First-principles data

| formula | symmetry | case | method | remark | ΔE_sub [eV] |
|---|---|---|---|---|---|
| Ca₃Ni₄Cu₄ | I4̄2m, No. 121 | Ag-on-Cu substitution, 1 in 12 | r2SCAN+rVV10 | - | 0.1 |
| In2Ga2N3As | R3m | Mg substituting for In (4-fold site), 1 in 8 | PBEsol | doubtful | -1.7 |
| Hf4NbC4 | I4/m | Mo substituting for Nb, 1 in 4 | HSE06 | - | 1.0 |
| LuPtAl | Pnma, No. 62 | Zr-on-Lu substitution, 1 in 8 | PBEsol | - | 0.5 |